{"formula": "trigonal ordered Zr0.5Ti0.5", "sg": "P-3m1, trigonal", "case": "superlattice, 2/2 stacking", "xc": "DFT-PBEsol", "ρ(300 K) [μΩ-cm]": 88.6}
{"formula": "tetragonal Ti4RuAg", "sg": "P4/mmm, tetragonal", "xc": "DFT-r2SCAN", "ρ(300 K) [μΩ-cm]": 17.9}
{"formula": "orthorhombic NiCu2Sn", "sg": "Amm2, orthorhombic", "xc": "DFT-PBEsol", "ρ(300 K) [μΩ-cm]": 10.2}
{"formula": "cubic Nb6VPt", "sg": "Pm-3, cubic", "xc": "DFT-PBEsol", "ρ(300 K) [μΩ-cm]": 90.5}
{"formula": "tetragonal MgSc2CSb", "sg": "P4/mmm, tetragonal", "xc": "DFT-r2SCAN", "ρ(300 K) [μΩ-cm]": 36.8}
{"formula": "tetragonal CdHfZn", "sg": "I4mm, tetragonal", "xc": "DFT-PBEsol", "ρ(300 K) [μΩ-cm]": 15.7}
{"formula": "BaLaAg2Zn2", "sg": "P-3m1", "xc": "DFT-r2SCAN", "ρ(300 K) [μΩ-cm]": 34.2}
{"formula": "Y2SiS", "sg": "I41/amd", "xc": "DFT-PBEsol", "ρ(300 K) [μΩ-cm]": 32.2}